Calculated properties

With SevenNet-l3i5 (machine-learned potential), we obtain for a (110) slab of CuLa3 (P4/mmm) (d_slab = 5.1 Å) a surface energy σ of 0.44 J m-2.
With r²SCAN, we obtain for a (100) slab of Al2Ag2Sr (I4/mmm) (d_slab = 8.7 Å) a surface energy σ of 0.96 J m-2.